We ran r2SCAN on Hf4CoCuP2 (Pm, #6) and found that its principal component of the electric field gradient at the cobalt site is -4.06 ×10²¹ V/m², its EFG asymmetry parameter η at the Co site is 0.17, its abs(CQ) for Co is 41.3 MHz, its position of the highest-frequency peak in the cobalt NQR spectrum is 8.82 MHz, its principal component of the electric field gradient at the copper site is 3.59 ×10²¹ V/m² and its EFG asymmetry parameter η at the Cu site is 0.94.
We ran r2SCAN on Cu8SeS5 (F-43m, #216) and found that its principal component of the electric field gradient at the selenium site is 0.00 ×10²¹ V/m².
We ran r2SCAN on ErRhSi (Pnma) and found that its principal component of the electric field gradient at the rhodium site is 5.08 ×10²¹ V/m², its EFG asymmetry parameter η at the Rh site is 0.46, its principal component of the electric field gradient at the silicon site is 1.66 ×10²¹ V/m² and its EFG asymmetry parameter η at the Si site is 0.12.
We ran r2SCAN on V12AlSb3 (Pmmm, #47) and found that its principal component of the electric field gradient at the aluminum site is -0.44 ×10²¹ V/m², its EFG asymmetry parameter η at the Al site is 0.20, its abs(CQ) for Al is 1.55 MHz and its position of the highest-frequency peak in the aluminum NQR spectrum is 0.460 MHz.
When Mg4Pd2InAl (P-6m2, #187) is calculated with r2SCAN, the principal component of the electric field gradient at the indium site is 23.9 ×10²¹ V/m², the EFG asymmetry parameter η at the In site is 0.00, the abs(CQ) for In is 446 MHz, the position of the highest-frequency peak in the indium NQR spectrum is 74.4 MHz, the principal component of the electric field gradient at the aluminum site is 4.52 ×10²¹ V/m² and the EFG asymmetry parameter η at the Al site is 0.00.
When RbCaAs (P4/nmm, #129) is calculated with r2SCAN+rVV10, the principal component of the electric field gradient at the rubidium site is -1.71 ×10²¹ V/m², the EFG asymmetry parameter η at the Rb site is 0.00, the abs(CQ) for Rb is 5.51 MHz, the position of the highest-frequency peak in the rubidium NQR spectrum is 2.76 MHz, the principal component of the electric field gradient at the calcium site is 2.14 ×10²¹ V/m² and the EFG asymmetry parameter η at the Ca site is 0.00.
When NaCrPuO6 (C2/c, #15) is calculated with r2SCAN+U, the principal component of the electric field gradient at the sodium site is -1.13 ×10²¹ V/m², the EFG asymmetry parameter η at the Na site is 0.99, the abs(CQ) for Na is 2.84 MHz, the position of the highest-frequency peak in the sodium NQR spectrum is 1.63 MHz, the principal component of the electric field gradient at the chromium site is 3.26 ×10²¹ V/m² and the EFG asymmetry parameter η at the Cr site is 0.60.
When CaZnGaAl2 (I4mm, #107) is calculated with r2SCAN, the principal component of the electric field gradient at the aluminum site is -1.37 ×10²¹ V/m², the EFG asymmetry parameter η at the Al site is 0.20, the abs(CQ) for Al is 4.85 MHz and the position of the highest-frequency peak in the aluminum NQR spectrum is 1.44 MHz.
We ran r2SCAN+U on copper(II) niobate (C2/m, #12) and found that its principal component of the electric field gradient at the copper site is 16.1 ×10²¹ V/m², its EFG asymmetry parameter η at the Cu site is 0.52, its abs(CQ) for Cu is 85.5 MHz, its position of the highest-frequency peak in the copper NQR spectrum is 44.6 MHz, its principal component of the electric field gradient at the niobium site is 7.31 ×10²¹ V/m² and its EFG asymmetry parameter η at the Nb site is 0.70.
When Sc2FeGeC (P4/mmm, #123) is calculated with r2SCAN, the principal component of the electric field gradient at the scandium site is -8.89 ×10²¹ V/m², the EFG asymmetry parameter η at the Sc site is 0.15, the abs(CQ) for Sc is 47.3 MHz, the position of the highest-frequency peak in the scandium NQR spectrum is 10.1 MHz, the principal component of the electric field gradient at the iron site is -9.42 ×10²¹ V/m² and the EFG asymmetry parameter η at the Fe site is 0.16.
When ScRh3 (Pm-3m) is calculated with r2SCAN, the principal component of the electric field gradient at the scandium site is 0.00 ×10²¹ V/m², the principal component of the electric field gradient at the rhodium site is -6.00 ×10²¹ V/m² and the EFG asymmetry parameter η at the Rh site is 0.00.
When Ba4Ta2O9 (P63/m) is calculated with r2SCAN, the principal component of the electric field gradient at the tantalum site is 16.6 ×10²¹ V/m², the EFG asymmetry parameter η at the Ta site is 0.00, the abs(CQ) for Ta is 1272 MHz and the position of the highest-frequency peak in the tantalum NQR spectrum is 273 MHz.
When Ba6Pd2Ga (Fmmm, #69) is calculated with r2SCAN+rVV10, the principal component of the electric field gradient at the palladium site is 2.92 ×10²¹ V/m², the EFG asymmetry parameter η at the Pd site is 0.18, the abs(CQ) for Pd is 46.6 MHz and the position of the highest-frequency peak in the palladium NQR spectrum is 13.9 MHz.
When Sc6Mg3O (R-3m) is calculated with r2SCAN, the principal component of the electric field gradient at the magnesium site is 0.77 ×10²¹ V/m², the EFG asymmetry parameter η at the Mg site is 0.09, the abs(CQ) for Mg is 3.70 MHz and the position of the highest-frequency peak in the magnesium NQR spectrum is 1.11 MHz.
We ran r2SCAN+rVV10 on PdSb2F12 (P-1) and found that its principal component of the electric field gradient at the antimony site is -8.73 ×10²¹ V/m², its EFG asymmetry parameter η at the Sb site is 0.89, its abs(CQ) for Sb is 115 MHz and its position of the highest-frequency peak in the antimony NQR spectrum is 30.9 MHz.
When CaNiC2 (Amm2, #38) is calculated with r2SCAN, the principal component of the electric field gradient at the calcium site is -1.68 ×10²¹ V/m², the EFG asymmetry parameter η at the Ca site is 0.58, the abs(CQ) for Ca is 1.65 MHz, the position of the highest-frequency peak in the calcium NQR spectrum is 0.342 MHz, the principal component of the electric field gradient at the nickel site is 11.2 ×10²¹ V/m² and the EFG asymmetry parameter η at the Ni site is 0.09.
We ran r2SCAN on AgMnSeF2 (P4/mmm, #123) and found that its principal component of the electric field gradient at the selenium site is -9.31 ×10²¹ V/m², its EFG asymmetry parameter η at the Se site is 0.00, its principal component of the electric field gradient at the fluorine site is 12.4 ×10²¹ V/m² and its EFG asymmetry parameter η at the F site is 0.07.
When ZrTi2NiPd3As4 (Pm, #6) is calculated with r2SCAN, the principal component of the electric field gradient at the zirconium site is -3.10 ×10²¹ V/m², the EFG asymmetry parameter η at the Zr site is 0.65, the abs(CQ) for Zr is 13.2 MHz, the position of the highest-frequency peak in the zirconium NQR spectrum is 3.70 MHz, the principal component of the electric field gradient at the nickel site is -2.30 ×10²¹ V/m² and the EFG asymmetry parameter η at the Ni site is 0.60.
We ran r2SCAN on Nb2V3B6 (Cmmm, #65) and found that its principal component of the electric field gradient at the niobium site is -1.65 ×10²¹ V/m², its EFG asymmetry parameter η at the Nb site is 0.59, its abs(CQ) for Nb is 12.7 MHz and its position of the highest-frequency peak in the niobium NQR spectrum is 2.06 MHz.
We ran r2SCAN+U on Cs2VH4F10 (P21/c) and found that its principal component of the electric field gradient at the cesium site is 2.88 ×10²¹ V/m², its EFG asymmetry parameter η at the Cs site is 0.64, its abs(CQ) for Cs is 0.239 MHz, its position of the highest-frequency peak in the cesium NQR spectrum is 0.049 MHz, its principal component of the electric field gradient at the vanadium site is 7.32 ×10²¹ V/m² and its EFG asymmetry parameter η at the V site is 0.13.
We ran r2SCAN on AgScSe2 (P-3m1, #164) and found that its principal component of the electric field gradient at the silver site is -0.80 ×10²¹ V/m², its EFG asymmetry parameter η at the Ag site is 0.00, its principal component of the electric field gradient at the scandium site is -0.137 ×10²¹ V/m², its EFG asymmetry parameter η at the Sc site is 0.00, its abs(CQ) for Sc is 0.729 MHz and its position of the highest-frequency peak in the scandium NQR spectrum is 0.156 MHz.
When PdAg2Au3 (P21/m, #11) is calculated with r2SCAN, the principal component of the electric field gradient at the palladium site is -1.38 ×10²¹ V/m², the EFG asymmetry parameter η at the Pd site is 0.50, the abs(CQ) for Pd is 22.1 MHz and the position of the highest-frequency peak in the palladium NQR spectrum is 6.34 MHz.
We ran r2SCAN+rVV10 on PaOCl (C2/m, #12) and found that its principal component of the electric field gradient at the oxygen site is 1.74 ×10²¹ V/m², its EFG asymmetry parameter η at the O site is 0.04, its abs(CQ) for O is 1.08 MHz, its position of the highest-frequency peak in the oxygen NQR spectrum is 0.323 MHz, its principal component of the electric field gradient at the chlorine site is 0.41 ×10²¹ V/m² and its EFG asymmetry parameter η at the Cl site is 0.49.
We ran r2SCAN on Y4C2Te (Cmcm, #63) and found that its principal component of the electric field gradient at the carbon site is 0.47 ×10²¹ V/m², its EFG asymmetry parameter η at the C site is 0.09, its principal component of the electric field gradient at the tellurium site is -13.4 ×10²¹ V/m² and its EFG asymmetry parameter η at the Te site is 0.05.